TaTl<sub>3</sub>Te<sub>4</sub> [I-43m, cubic] by r2SCAN+rVV10 -> ΔE<sub>f</sub> -0.35 eV per atom
Si<sub>2</sub>Te<sub>3</sub> [P6<sub>1</sub>22, hexagonal] by HSE06 -> ΔE<sub>f</sub> -0.15 eV per atom [experiment: Si2Te3 (P-31c): formation enthalpy -18.3 kcal/mol (mass spectrometry of vapour)]
CuIrO2 [R-3m] by r2SCAN+U -> ΔE<sub>f</sub> -0.65 eV per atom
Ga<sub>4</sub>Co<sub>3</sub>Fe [Im-3m, cubic] by PBEsol -> ΔE<sub>f</sub> -0.30 eV per atom
Sc<sub>6</sub>Zr<sub>2</sub>C<sub>6</sub>NH [Fm-3m, cubic] by PBEsol -> ΔE<sub>f</sub> -0.84 eV per atom
LiI [I4/mmm, tetragonal] by r2SCAN+D4 -> ΔE<sub>f</sub> -1.36 eV per atom [experiment: LiI (Fm-3m): formation enthalpy -65.07 kcal/mol (298 K)]
NbBi<sub>3</sub>O<sub>7</sub> [P2<sub>1</sub>, monoclinic] by HSE06 -> ΔE<sub>f</sub> -1.67 eV per atom
TiAgS<sub>2</sub> [P6<sub>3</sub>/mmc, hexagonal] by PBEsol -> ΔE<sub>f</sub> -0.96 eV per atom
2H-NbSe<sub>2</sub>, non-spin-polarized by r2SCAN+D4 -> ΔE<sub>f</sub> -1.00 eV per atom
Ta2Nb6B [Cmcm] by r²SCAN -> ΔE<sub>f</sub> -0.19 eV per atom
NiAs-type ScTe [P6<sub>3</sub>/mmc, hexagonal] by PBEsol -> ΔE<sub>f</sub> -1.23 eV per atom
Sr2Si(CN2)4 [I-42m] by r2SCANh -> ΔE<sub>f</sub> -0.62 eV per atom
Ta<sub>3</sub>Lu<sub>2</sub>N<sub>4</sub> [I4/mmm, tetragonal] by r²SCAN -> ΔE<sub>f</sub> -1.41 eV per atom
CPN3 [I212121] by HSE06 -> ΔE<sub>f</sub> 0.01 eV per atom
Mg2Si5O12 [Pmma] by r²SCAN -> ΔE<sub>f</sub> -3.00 eV per atom
Os<sub>5</sub>NiRe<sub>4</sub> [Amm2, orthorhombic] by r²SCAN -> ΔE<sub>f</sub> -0.09 eV per atom